When a free-standing (112) film of 8 cation layers cut from tetragonal (P42/nmc) HfO2 (indexed on a 3.6 × 3.6 × 5.2 Å cell, with 1 HCl taken up on each face per 36 Å² cell) is calculated with r2SCAN on r2SCAN+rVV10 geometries (remark: not checked against measurements; it may have no barrier to the lower form; only metastable), the surface energy per unit area (mean of both faces, relative to the crystal and free HCl at 0 K) is 0.59 J m⁻², the E_form from bulk monoclinic P21/c and free molecular HCl at 0 K is 314.8 meV per cation and the [E(slab + n HCl) − E(bare slab) − n E(HCl)]/n is -2.825 eV. When the reaction [C5H4N]* + Mo(PhEt)2 → [C5H4N]Mo(PhEt)* + PhEt (Mo(PhEt)2 = bis(ethylbenzene)molybdenum) at a full inhibitor layer of pyridine (bound by pyridine → C5H4N* + ½ H2; 4.6 per nm²) on bare (110) face of molybdenum (1.54 nm² cell, gas at 10 Pa) is calculated with transition-state theory on optB88-vdW//r2SCAN+rVV10 (remark: not checked against measurements; a structure isn't fully relaxed; from a constrained structure, not a true saddle; with estimated vibrations), the log10 of the net rate per site in s⁻¹ at 150 °C, ignoring competing reactions is -28.3, the log10 of the net rate per site in s⁻¹ at 250 °C, ignoring competing reactions is -23.3 and the log10 of the net rate per site in s⁻¹ at 350 °C, ignoring competing reactions is -19.9. We ran scalar-relativistic r2SCAN on an isolated pair of neutral Cr and Rh atoms (lowest electronic state found, positive if the Rh end is positive) and found that its μ(R = 0.6 Å) is -2.06 D, its μ(R = 0.7 Å) is -1.66 D, its μ(R = 0.8 Å) is -1.58 D, its μ(R = 0.9 Å) is -1.64 D, its μ(R = 1 Å) is -2.08 D and its μ(R = 1.1 Å) is -1.79 D. We ran HSE06 on r2SCAN geometries on an O atom (bonded to 2 In and 1 Ga at 1.82 to 2.13 Å) in underdense amorphous InGaZnO4 of density 4.75 g/cm³ (defect-free, quenched sample 2) (remark: such values missed their lab check; a learned potential made the glass) and found that its NQCC C_Q for ¹⁷O is 4.81 MHz. We ran r2SCAN-D4//ωB97X-D3(BJ) on the Ge(SH)3⁺ + SH + 2e⁻ channel in electron ionization of gas-phase Ge(SH)4 (remark: not checked against measurements) and found that its 0 K thermochemical threshold energy is 10.01 eV. We ran PBEsol on tetragonal P42/nmc HfO2 with In and Ta substituting 12.5% and 12.5% of the cations, respectively (stress-free, one quasi-random Hf24In4Ta4O64 cell) (remark: not checked against measurements; the tetragonal cell is distorted, and is tetragonal only on average) and found that its calculated bandgap energy (counting any defect levels) is 3.61 eV. We ran HSE06+rVV10 on r2SCAN+rVV10 geometries on one Zn atom on free-standing pristine monolayer 1H-MoS2 (remark: the same calculation in r2SCAN+rVV10 missed its lab check) and found that its binding energy at the most stable site, relative to the free atom (positive = bound) is 0.21 eV and its energy of the transition state for crossing the sheet, with the free atom as zero is 4.79 eV. We ran r2SCAN+rVV10 on polar orthorhombic (Pca21) HfO2 with Er on 6.25% of the cation sites and compensating vacancies on 1.56% of the O sites ((111) film at 0% biaxial strain, one quasi-random Hf30Er2O63 cell, single domain, axis 1 the long one and 3 along the polarization as counted from fluorite) (remark: not checked against measurements) and found that its elastic stiffness constant C11 is 391 GPa, its elastic stiffness constant C22 is 399 GPa, its elastic stiffness constant C33 is 395 GPa, its elastic stiffness constant C23 is 131 GPa, its elastic stiffness constant C13 is 119 GPa and its elastic stiffness constant C12 is 155 GPa. We ran r2SCAN on a periodically ordered alloy containing 1 Ge_Si per 32 Si lattice sites in Si [Fd-3m, #227] (neutral Si31Ge cell of symmetry I-43m, in shear on (111) along [11-2], other stresses relaxed) and found that its stored elastic energy under 1.4% shear deformation is 0.7 meV per atom, its stored elastic energy under 3.5% shear deformation is 4.5 meV per atom, its stored elastic energy under 7% shear deformation is 17.6 meV per atom, its stored elastic energy under 10.5% shear deformation is 38.3 meV per atom, its stored elastic energy under 14% shear deformation is 65.1 meV per atom and its stored elastic energy under 17.5% shear deformation is 97.0 meV per atom. We ran r2SCAN ΔSCF on P on Si's site next to Sn on Si's site in alpha-quartz SiO2 [P3221] (charge +1, atom: P with 4 O at 1.52 to 1.54 Å, part of the defect) (remark: such values missed their lab check, which had only other elements) and found that its P 2p binding energy minus that of phosphorus substituting for silicon in charge state +1 is -0.35 eV, its P 2p initial-state CLS vs. P_Si (q = +1) is -0.29 eV and its final-state screening term in ΔEB(P 2p) relative to P_Si(q = +1) is -0.06 eV. We ran HSE06 on a gallium–nitrogen divacancy (v_{Ga}–v_{N}) in wurtzite GaN [P63mc, #186] (in its lowest form at each charge) (remark: not checked against measurements) and found that its lowest principal value of the defect elastic dipole, q = -1, Fermi energy at the valence-band maximum (expansion positive) is -5.8 eV, its second-largest principal value of the elastic dipole tensor Pij at q = -1 with the Fermi level at the valence band edge (positive sign for expansion) is -2.1 eV and its largest principal elastic dipole component, q = -1, Fermi level referenced to and set at the VBM (positive sign for lattice dilation) is 1.9 eV. We ran r2SCAN ΔSCF on r2SCAN+rVV10 geometries on a surface O atom (bonded to 3 Zn, and to Hf of the adsorbate; 0.1 Å below the adsorbate-free surface's top heavy atom) beside the adsorbed product of the step Hf(NMe2)4 → Hf(NMe2)3* + NMe2* on bare wurtzite ZnO(10-10) (coverage 0.75 per nm²) (remark: its lab check passed, but had no case like this; the product may have lower forms) and found that its O 1s XPS binding energy referred to the vacuum level of the surface before adsorption and calibrated to a single measured peak is 535.36 eV, its ΔEB(O 1s) relative to the substrate line is -0.10 eV, its initial-state contribution to the substrate-referenced oxygen 1s binding-energy shift is -0.19 eV and its screening component of the substrate-referenced oxygen 1s binding-energy shift is 0.09 eV.